Calculated properties

We ran DD-r²SCAN on the Be_Ga-S_O associate in monoclinic gallium oxide (most stable configuration of each charge state) (remark: its two charges lie on unlike sites or axes; not checked against measurements) and found that its (3+/1+) defect level above the top of the valence band is 2.39 eV, its linear pressure coefficient of ε(+3/+1) − E_VBM is -25 meV/GPa and its pressure coefficient of the (+3/+1) transition level relative to the conduction band, as depth below the CBM is 70 meV/GPa. When the ligand transfer F* + Ga(CH3)3 → CH3* + GaF(CH3)2, which hands CH3 to a top Mg atom (originally bonded to 5 F) on (110) MgF2 surface (surface unit cell of 1.58 nm²) is calculated with r²SCAN+rVV10 (remark: not checked against measurements; the ligand ends on another atom), the ΔE (separated reactants → separated products) is 1.65 eV. When one Cl2 molecule in amorphous phase of GeS2 (most favorable site in one cell, center to nearest glass atom 3.68 Å before insertion, shortest contact after insertion 2.65 Å for Cl–S, no thermal motion) is calculated with r²SCAN+rVV10 (remark: a learned potential made the glass; for the intact gas, which may also react with the glass), the sum of the net Bader charges of the molecule's atoms is -0.22 e, the bond length of the molecule is 2.107 Å, the largest shift in position of a host atom is 0.15 Å and the energy cost of deforming the glass is 0.04 eV. We ran binary-encounter-Bethe (BEB) theory on G0W0 levels//ωB97X-D3(BJ) on gaseous Al(AsH3) (name: (arsine)aluminium) (remark: not checked against measurements) and found that its total electron-impact ionization cross section at 50 eV is 11.0 Å², its total electron-impact ionization cross section at 70 eV is 10.3 Å², its total electron-impact ionization cross section at 100 eV is 9.11 Å², its total electron-impact ionization cross section at 200 eV is 6.32 Å², its total electron-impact ionization cross section at 500 eV is 3.36 Å² and its total electron-impact ionization cross section at 1000 eV is 1.95 Å². When the Ge_Zr-Nb_Zr associate in monoclinic zirconia (charge -2, spin 1/2, about C1 symmetry, nucleus: O with 1 Nb at 2.15 Å and 3 Zr at 2.17 to 2.28 Å, 2.15 Å from the atom with the most spin) is calculated with r²SCAN on HSE06 geometries, the eQV_zz/h at the ¹⁷O nucleus is -0.98 MHz and the net spin within the atom's Voronoi cell is 0.027 electrons. When Al on Si's site near the interface of SiO2 on the polar faces of Al0.25Ga0.75N (1.9 Å into the amorphous SiO2 from interface 2, the N face, (000-1), of Al0.25Ga0.75N against SiO2, at a site bonded to 1 N + 3 O, Fermi level at the VBM of Al0.25Ga0.75N, against fcc Al and Si) is calculated with r²SCAN (remark: one site in one model; not checked against measurements), the formation energy (q = 0) is 1.14 eV and the formation energy (q = -1) is 1.95 eV. We ran RPBE + transition-state theory with a kT/h prefactor on a Si dangling bond (backed by two Si and one Ge, a model of the Pb1 centre) near the interface of SiO2 on Si0.75Ge0.25(001) strained to Si (1.0 Å into the Si0.75Ge0.25 from interface 1, total charge 0, reaction: Si-H → H in one of that atom's back bonds) (remark: one path at one site in one model; the same calculation in HSE06 missed its lab check) and found that its log10 kf (kf in s⁻¹, ZPE-corrected) at 125 °C is -9.6 and its log10 kf (kf in s⁻¹, ZPE-corrected) at 400 °C is -0.2. We ran DD-PBE0 on r²SCAN geometries on interstitially incorporated Ag in amorphous ZrSiO4 (average of the lowest-energy sites of the cells) (remark: not checked against measurements; a learned potential made the glass) and found that its (2+/1+) defect level above the top of the valence band is 1.06 eV. We ran r²SCAN+rVV10 on polar orthorhombic (Pca21) ZrO2 with Sn on 6.25% of the cation sites (ε = +2% (biaxial), (001) film, Zr30Sn2O64 SQS supercell, uniform P reversal along the tetragonal-mediated path) (remark: not checked against measurements; the band's highest image may be no saddle; the tetragonal structure is no minimum here, so the path may pass by others) and found that its polarisation switching barrier is 37.4 meV per formula unit. We ran r²SCAN+rVV10 on tetragonal (P42/nmc) Hf0.5Zr0.5O2 with Mg on 6.25% of the cation sites and Nb on 12.5% of the cation sites (stress-free, one quasi-random Hf13Zr13Nb4Mg2O64 cell) (remark: the tetragonal cell is distorted, and is tetragonal only on average) and found that its ρ is 7.750 g/cm³ and its effective polar phonon frequency is 214 cm^-1. When the gas-phase insertion RhCl3 + GeH2 → Rh(GeH2Cl)Cl2 is calculated with ωB97M-V//ωB97X-D3(BJ) (remark: this method missed its lab check on transition metals' reaction enthalpies; a ground state's spin is unsure), the H(products) − H(reactants) at 298 K is -321.2 kJ/mol, the reaction free energy ΔG at 100 °C and 1 bar is -271.8 kJ/mol, the reaction free energy ΔG at 200 °C and 1 bar is -257.8 kJ/mol, the reaction free energy ΔG at 300 °C and 1 bar is -243.8 kJ/mol and the reaction free energy ΔG at 400 °C and 1 bar is -229.9 kJ/mol. We ran RPBE ΔSCF on r²SCAN+rVV10 geometries on an O atom (bonded to C and Si; one of 2 alike) of intact adsorbed Si(OEt)4 on bare C54-TiSi2(001) (coverage 0.64 per nm²) (remark: not checked against measurements; the thin slab distorts; the surface is metastable, as it has a lower form) and found that its core-level O 1s binding-energy shift (relative to O bonded to C and Si in gaseous Si(OEt)4, after adding the adsorbate-free surface's work function) is -1.80 eV. When an O atom (bonded to 2 Ga and 1 Zn; 3.56 Å from the defect) at interstitial H (charge -1; as a hydroxyl; nearest metals Ga at 2.4 Å, Ga at 2.6 Å, Ga at 2.8 Å, Ga at 2.9 Å and Ga at 3.1 Å) in amorphous ternary oxide containing gallium and zinc in a mole ratio of 2 to 1 is calculated with r²SCAN (remark: such values missed their lab check; a learned potential made the glass; metals trap two of the electrons), the C_Q (e²qQ/h) of ¹⁷O is 5.94 MHz and the electric-field-gradient (EFG) asymmetry η is 0.41. We ran B3LYP-D4/C-PCM with no outer waters on aqueous [Hg(C3H3O4)(H2O)4]⁺ (distorted trigonal bipyramidal, singlet, ligand bound by 1 carboxyl O, protonated at carboxyl O; ligand, in any protonation state: malonate) and found that its highest normal-mode frequency (harmonic) is 3822 cm^-1. We ran r²SCAN on a Zn atom (bonded to 4 O; 2.50 Å from the defect) at interstitial H (charge -1; as a hydroxyl; nearest metals Zn at 2.4 Å, Zn at 2.5 Å, In at 2.6 Å, Ga at 2.9 Å and Ga at 3.3 Å) in amorphous oxide with a metal composition of In:Ga:Zn = 2:3:1 (remark: such values missed their lab check; a learned potential made the glass; metals trap two of the electrons, and in HSE06 such forms are almost never as stable as charge +1; includes a lasting rearrangement of the glass) and found that its C_Q (e²qQ/h) of ⁶⁷Zn is -17.0 MHz and its electric-field-gradient (EFG) asymmetry η is 0.43. When the second TS in the Si-O bond-breaking reaction of the SiO2 model cluster SiF3-OSiH3 with HF2⁻(aq) (no further explicit waters, etchant at 1 mol/L, associative path; at this point: Si-F forms and H transfer) is calculated with B3LYP-D4/C-PCM, the distance between the central Si and the leaving O is 1.811 Å, the imag. freq. (abs. value) is 812 cm^-1, the Si···F distance for the bond being formed is 2.133 Å and the angle of the bond being formed to the leaving-group bond is 68 deg. When the reaction [Sn(H3SiO4)(H2O)3]⁺ + H3SiO4⁻ ⇌ [Sn(H3SiO4)2(H2O)2] + H2O in water (ligand, in any protonation state: silicate) is calculated with PBE0-D3(BJ)/SMD//B3LYP-D4 with 12 explicit outer waters (remark: the same calculation in ωB97M-V/SMD missed its lab check; the method's mean absolute error on like measurements is 3.3 log units), the log10 of the complex formation constant at 25 °C is 4.3. We ran HSE06 on the S_Ge-V_Ge associate in diamond-cubic germanium (Fd-3m) (at the measured lattice, charge -1, spin 1/2, about Cs symmetry, nucleus: Ge with 4 Ge at 2.45 to 2.51 Å, 4.44 Å from the atom with the most spin, mean of 2 alike) (remark: probably depends on the cell's size; sensitive to the k-mesh; the isotropic part lacks core polarization) and found that its principal HFCC A(⁷³Ge), smallest in magnitude is -6.66 MHz, its intermediate-magnitude principal value of the ⁷³Ge hyperfine tensor is -6.70 MHz and its germanium-73 hyperfine interaction along the principal axis of strongest coupling is -9.16 MHz. We ran binary-encounter-Bethe (BEB) theory on Hartree-Fock orbitals with an ωB97M-V threshold on gaseous TeH(hmds) (name: (bis(trimethylsilyl)amido)hydridotellurium) (remark: not checked against measurements) and found that its electron energy E_max at peak ionization cross section is 68 eV. We ran r²SCAN on a regular bond between Si and O near the interface of HfO2/SiO2 on Si0.75Ge0.25(001) under strain to Si (1.7 Å into the amorphous SiO2 from interface 1, the upper (001) face of Si0.75Ge0.25 against SiO2, total charge 0, reaction: among the atoms of Si-O + H2, a step that breaks Hf-H and H-H and forms O-H and Si-H) (remark: one path at one site in one model; not checked against measurements) and found that its IS energy referenced to the separated reactants, neutral site and gas-phase H2 is -0.26 eV and its final-state energy, EFS, with the bare neutral site and H2 in the gas phase as the energy zero is 1.77 eV. When F/Cu(100) (F coverage 5.1 atoms/nm² (3 per cell), most weakly bound adatom at its most stable site, the rest staying adsorbed) is calculated with rev-vdW-DF2, the vibrational wavenumber of F in the frozen host (lowest of its three modes) is 59 cm^-1, the second lowest of the three F normal-mode frequencies in a rigid host is 257 cm^-1 and the largest of the three fluorine vibration frequencies in the rigid-lattice approximation is 357 cm^-1. When the band of the Si-O stretch of OH bonded to Si (2 modes per cell) at the reacting site before the step O-Ru(C5H5)* + H2O → O-Ru(OH)* + CpH (earlier: RuCp2 binds at O-H and loses Cp as CpH) on α-cristobalite SiO2(101) surface with 4.9 single silanol groups per nm² (1.6 nm² supercell) is calculated with PBEsol, the mean length of the bonds involved in the stretch is 1.637 Å. We ran ωB97M-V/C-PCM//B3LYP-D4 on H2O2 + SiH2(OH)2 → H2O + SiH(OH)3 (in water) (in pure water, 1 M undissociated molecules, continuum solvation only) (remark: checked against only a few measurements) and found that its reaction Gibbs energy ΔrG at 25 °C is -446.6 kJ/mol. We ran r²SCAN+rVV10 on the band of the bend of OH bonded to Al (mixed with the Al-O stretch of OH bonded to Al; one mode per cell) at the reacting site after the step O-H* + Hf(NMe2)4 → O-Hf(NMe2)3* + HNMe2 on OH/H-terminated AlN(10-10) (one OH on each surface Al, one H on each surface N) (0.9 nm² supercell) (remark: noisy force constants; the product may have lower forms) and found that its harmonic frequency ω is 699 cm^-1 and its harmonic wavenumber ν̃ of the deuterated analogue (D instead of H) is 560 cm^-1. We ran optB86b-vdW on r²SCAN geometries on Li migration by the vacancy mechanism in Al (Fm-3m) (on Al's site, paired with a vacancy of Al) (remark: the same calculation in r2SCAN missed its lab check on differences between solutes) and found that its intrinsic diffusion activation energy (equilibrium vacancies) is 1.18 eV and its Ea for diffusion at constant cv is 0.66 eV. When Pb_Al in zinc-blende aluminum phosphide (F-43m) is calculated with DD-RSH-CAM, the nearest-neighbour Pb–P distance, charge state +1 is 2.57 Å, the off-center distance of the Pb dopant, charge state +1 is 0.07 Å, the nearest-neighbour Pb–P distance, charge state -1 is 2.66 Å and the off-center distance of the Pb dopant, charge state -1 is 0.59 Å. When Co_i in Al8SbAs7 (F-43m) (ordered alloy) is calculated with HSE06 (remark: a lower state may be missing; a further charge may be stable; this method missed its lab check), the most positive stable charge state is 1 e and the minimum stable charge state is 0.00 e. When interstitially incorporated Sn in amorphous MoN (relaxation started from the biggest holes in the network, averaged over sites) is calculated with r²SCAN (remark: a learned potential made the glass), the atoms-in-molecules (AIM) charge on Sn at the saddle of the easiest diffusion jump is 0.78 e, the V_Bader(Sn) at the lowest-barrier saddle point is 17.8 Å3, the magnetic moment of Sn at the saddle point of the jump with the lowest migration barrier is 0 Bohr magnetons and the nearest-neighbor distance of Sn at the saddle point of the lowest-barrier hop is 2.17 Å. When the Al_Sc-F_O associate in cubic scandium oxide (Ia-3) (charge -1, on the Sc site with 6 O at 2.12 Å, atom: F with 1 Al at 1.94 Å, 3 Sc at 2.19 to 2.32 Å and 1 O at 2.49 Å, part of the defect) is calculated with r²SCAN ΔSCF (remark: such values missed their lab check, which had only other elements), the ΔEB(F 1s) relative to F_O (q = +1) is -0.75 eV, the initial-state F 1s binding-energy shift with respect to the F_O defect with charge +1 is -0.61 eV and the F 1s XPS shift due to final-state effects (referenced to fluorine substituting for oxygen in the +1 charge state) is -0.14 eV. We ran r²SCAN on an O atom (bonded to 2 In and 1 Ga; 3.18 Å from the defect) at interstitial H (charge +1; as a hydroxyl; nearest metals Zn at 2.2 Å, In at 2.4 Å, In at 2.6 Å, Ga at 2.6 Å and In at 2.9 Å) in amorphous oxide with a metal composition of In:Ga:Zn = 3:1:1 (remark: not checked against measurements; a learned potential made the glass; without the cell's charged background, about 0.2 eV higher per unit of positive charge; with the core hole its sign may differ) and found that its initial-state O 1s core-level binding energy shift relative to the O average in the defect-free film is -0.11 eV and its O 1s binding energy shift without final-state effects, relative to the same atom in the absence of the defect is 0.15 eV. We ran r²SCAN on Al on Hf's site next to Si on Hf's site in HfO2 (Pca21) (charge -1, C1 symmetry, local vibrational mode: the 3rd highest of 3) (remark: its lab check passed, but had no case like this; may lie within the host's longitudinal optical band) and found that its ²⁸Si→³⁰Si isotope shift of the harmonic frequency for the defect's Si atom is -10.5 cm^-1 and its change in harmonic vibrational frequency on ¹⁸O labelling of one ¹⁶O lying 1.67 Å from the Si of the defect is -12.3 cm^-1. When Zr_Zn in indium gallium zinc oxide (R3m) (modeled as ordered, q = +2 defects at 1E20/cm³, no phonon scattering by electrons or holes) is calculated with HSE06 (partly with r²SCAN force constants) + T-matrix and Boltzmann transport (remark: the same calculation in r2SCAN missed its lab check on dopants that give free carriers; the defect's scattering is probably a little low; the real, disordered material conducts heat much less well), the mean phonon-defect scattering rate at 0.5 THz (force-constant perturbation only) is 0.011 ns⁻¹ and the mean phonon-defect scattering rate at 1.5 THz (force-constant perturbation only) is 1.3 ns⁻¹.